DFT results

Q: What does DFT-LDA give for Sn-doped SrTiO3 perovskite (1 Sn replacing Ti per 8 f.u.) (at equilibrium lattice parameters) (remark: not checked against measurements)?
A: The energy with respect to 0.875 SrTiO3 + 0.125 SrSnO3 in their perovskite phases is 22.3 meV per formula unit.